Calculated properties

We ran DFT (r2SCAN) on cubic RuMn2As (F-43m) and found that its volume is 13.8 Å³/atom.
When cubic HgMgRb2F6 (Fm-3m) is calculated with DFT (r2SCAN), the volume is 15.7 Å³/atom.
When monoclinic Pu2F5 (C2/c) is calculated with DFT (r2SCAN), the volume is 14.7 Å³/atom.
When orthorhombic CuCaSrSi3 (Fmmm) is calculated with DFT (r2SCAN), the volume is 21.5 Å³/atom.
We ran DFT (r2SCAN) on monoclinic Ag4Pd2Sr3 (C2/m) and found that its volume is 25.3 Å³/atom.
We ran r2SCAN+rVV10 on monoclinic GaPbCl3 (C2/m) and found that its volume is 29.1 Å³/atom.
When cubic HfY6S8 (Fm-3m) is calculated with DFT (r2SCAN), the volume is 21.9 Å³/atom.
When hexagonal Zn2CoZr6 (P-62m) is calculated with DFT (r2SCAN), the volume is 19.6 Å³/atom.